First-principles data

Task: estimate the r2SCAN, averaged at 300 K result for hexagonal LiBeSb in P6₃mc, No. 186.
Answer: avg. m_h* 0.24 m_0